Simulation summary

Calculations on Y2AuCu3 (No. 99) with DFT-PBEsol yield a ρ(300 K) of 19.8 μΩ·cm. Calculations on SrN6 (No. 70) (at 5 GPa) with PET-MAD-S 1.6 (machine-learned potential) yield a V/N of 13.5 Å3/atom.